DFT results

Mo<sub>4</sub>AlSiN<sub>2</sub> (P-6m2, no. 187) (lattice fixed to that of Ti<sub>4</sub>AlSiN<sub>2</sub>) was studied in rev-vdW-DF2, where its DOS within ~0.2 eV of E<sub>F</sub> equals 0.975 states/eV per atom. Within HSE06, V3Ni2 (I4/mmm) (+1% uniaxial strain along [001]) is found to have a DOS within ~0.2 eV of E<sub>F</sub> of 0.641 states/eV per atom. Y2ZrN3 (P-3m1) was studied in r2SCAN+SOC, where its DOS within ~0.2 eV of E<sub>F</sub> equals 0.184 states/eV per atom. Mo<sub>2</sub>NiAl<sub>3</sub> (R-3m, no. 166) was studied in PBEsol, where its DOS within ~0.2 eV of E<sub>F</sub> equals 0.496 states/eV per atom, its isotropic shear modulus μ (Hill approximation) equals 129.2 GPa, its Hill Young's modulus E<sub>H</sub> equals 315.7 GPa, its elastic stiffness constant C<sub>11</sub> equals 346.3 GPa, its elastic stiffness constant C<sub>12</sub> equals 88.46 GPa and its elastic stiffness constant C<sub>13</sub> equals 106.1 GPa.